Simulation summary

We ran r²SCAN+U on K4PdPu3O12 (space group No. 229) and found that its average volume per atom is 14.8 Å³/atom.
When Cs2NaCrCl6 (space group Fm-3m) is calculated with r²SCAN+U+rVV10, the average volume per atom is 26.6 Å³/atom.